Within optB88-vdW//rev-vdW-DF2, the reaction Al(Me-amd)(CH3)2* → Al(CH3)2* + Me-amd* on Ru(10-11) (Me-amd: N,N'-dimethylacetamidinate) (remark: this method puts whole depositions too far uphill) is found to have a reaction energy with each species adsorbed separately of -0.26 eV.

Within r²SCAN-D4//ωB97X-D3(BJ), gaseous NbF2Cl2 (name: dichlorodifluoroniobium) (remark: not checked against measurements) is found to have a vertical ionization potential of 8.12 eV, an adiabatic ionization energy (AIE) of 7.81 eV and an electron affinity (vertical) of 1.11 eV.

The reaction O-H* + Hf(OtBu)4 → O-Hf(OtBu)3* + tBuOH (Hf(OtBu)4 = tetrakis(tert-butoxo)hafnium) at a full inhibitor layer of (dimethylamino)trimethylsilane (bound by SiMe3(NMe2) + H* → SiC3H9* + C2H7N; 2.8 per nm²), less one molecule per cell, on OH-terminated amorphous SiO2 (4.1 OH nm⁻²) (surface cell area 1.45 nm²) was studied in HSE06-D3(BJ)//r²SCAN+rVV10 (remark: not checked against measurements; one patch of a glass that a learned potential made; the slab has a lower form), where its apparent activation energy relative to the separated reactants equals -0.22 eV, its activation barrier relative to the adsorbed state equals 0.79 eV, its reaction energy with the products still adsorbed, referenced to the separated reactants equals -0.95 eV and its overall reaction energy, separated reactants to separated products equals -0.43 eV.

the dissociative (e,2e) reaction of gas-phase SnH3F leading to neutral SnH2F and the H⁺ ion was studied in CCSD(T)//ωB97X-D3(BJ) (remark: not checked against measurements), where its 0 K thermochemical limit for the reaction equals 16.81 eV.

the insertion channel of the gas-phase SiCl2 + SiH2I2 reaction leading to SiHCl2SiHI2 was studied in ωB97X-D3(BJ), where its internuclear separation of the reacting Si–H bond in the first reactant equals 1.48 angstrom, its MBO of the reacting Si–H bond in reactant 1 equals 0.94 and its q_Hirshfeld(Si) in the first reactant equals 0.24 e.

Within HSE06 on r²SCAN geometries, an O atom (bonded to 1 In and 2 Ga; to 2 In and 1 Ga without the defect; 2.89 Å from the defect) at an O vacancy (charge 0; the missing O was bonded to 1 Ga and 2 Zn; nearest metals Ga at 1.4 Å, Zn at 1.8 Å, Zn at 1.9 Å, Ga at 2.9 Å and Ga at 3.0 Å) in melt-quenched amorphous InGaZnO4 (quench rate 3 K/ps) (remark: such values missed their lab check; a learned potential made the glass; the sign means little, as η is near 1) is found to have a ¹⁷O quadrupole coupling constant (C_Q) of -3.82 MHz.

Within ωB97M-V//ωB97X-D3(BJ), gaseous Sb(CF3)⁺ (cation of: (trifluoromethyl)antimony) is found to have a 2S+1 (ground state) of 2.

One Ar atom in BSG (Si30B8O72, B:Si = 4:15) (diffusion bottleneck of a single cell, in an Si8O8 ring, centered 2.04 Å from the closest atom of the guest-free glass, closest contact d(Ar–O) = 2.73 Å) was studied in r²SCAN+rVV10 (remark: the glass is a bond-switching model), where its hopping distance for the barrier crossing equals 6.2 angstrom, its largest net atomic displacement in the glass network on barrier crossing equals 0.5 angstrom, its energy barrier for that single jump from its higher-energy side at coarser settings equals 0.74 eV and its single-jump Ea from the more stable side (coarser settings) equals 1.15 eV.

Lead on a lattice site (Pb_Si) in diamond cubic Si (neutral, defect concentration 1 × 10²⁰ cm⁻³) was studied in HSE06 (partly with r²SCAN force constants) + T-matrix and Boltzmann transport (remark: the same calculation in r2SCAN missed its lab check), where its lattice thermal conductivity κL at 200 K equals 79.9 W/m-K, its lattice thermal conductivity κL at 400 K equals 51.2 W/m-K and its lattice thermal conductivity κL at 600 K equals 38.2 W/m-K.

Within r²SCAN ΔSCF on r²SCAN+rVV10 geometries, an O atom (in C4H10AlO; bonded to C and Al; accepting 3 H bonds from N) of the adsorbed product of the step N-H* + AlMe2(OiPr) → N-AlMe(OiPr)* + CH4 on β-Si3N4(0001) with 6.0 NH2 and 6.0 NH per nm² (coverage 0.67 per nm²) (remark: its lab check passed, but had no case like this; the product may have lower forms) is found to have an O 1s core ionization energy (relative to the vacuum level of the surface with no adsorbate, calibrated using one experimental peak) of 534.76 eV.

the gas-phase reaction TiCl(NH2)2⁻ → Ti(NH2)2 + Cl⁻ was studied in ωB97M-V//ωB97X-D3(BJ) (remark: not checked against measurements; a ground state's spin is unsure), where its dissociation energy (T = 0 K) equals 2.01 eV.

a free-standing (110) film of 6 cation layers cut from tetragonal (P42/nmc) HfO2 (indexed on a 3.6 × 3.6 × 5.2 Å cell, at +3% biaxial strain, bare, held to its symmetry) was studied in r²SCAN+rVV10 (remark: not checked against measurements; keeps its phase only while its symmetry is held), where its bond length averaged over cation layer 1 as counted from each of the two surfaces equals 2.096 angstrom, its bond length averaged over cation layer 2 as counted from each of the two surfaces equals 2.149 angstrom and its bond length averaged over cation layer 3 as counted from each of the two surfaces equals 2.137 angstrom.

a pseudomorphic Os overlayer on Pt(100) (3-monolayer film) was studied in r²SCAN+rVV10 (remark: the program warned about an electronic state), where its Φ equals 5.30 eV, its shortest distance between the first layer and substrate Pt atoms equals 2.71 angstrom, its first-layer Bader charge per atom equals 0.17 e, its abs(ms) per atom in the topmost layer, Hirshfeld partitioning equals 0.48 Bohr magnetons and its top-layer d-band center, εd − EF equals -1.50 eV.

the gas-phase dissociation AlCl2(OMe)⁺ → AlCl2 + OCH3⁺ (rearranged) was studied in ωB97M-V//ωB97X-D3(BJ) (remark: not checked against measurements), where its dissociation energy (T = 0 K) equals 1.75 eV.

Within r²SCAN+rVV10, unsupported defect-free hexagonal BL SiO2 carrying a single nitrogen atom (translocation transition state) is found to have a frozen-sheet ν̃_harm of the highest guest mode of 248 cm^-1, a 2nd highest harmonic vibrational frequency of the guest (sheet fixed) of 245 cm^-1 and a harmonic wavenumber of the guest with the sheet held still (3rd highest mode, negative if imaginary) of -152 cm-1.

Within rev-vdW-DF2//r²SCAN+rVV10, the reaction Mo(CO)6 → Mo(CO)5* + CO on amorphous MoO3 with 4.1 OH per nm² (a model of molybdenum's native oxide) (1.46 nm² cell) (remark: r2SCAN+rVV10 missed its lab check on barriers; from a constrained structure, not a true saddle; one patch of a glass that a learned potential made) is found to have an activation barrier relative to the adsorbed state of 1.35 eV and an apparent activation energy relative to the separated reactants of 0.74 eV.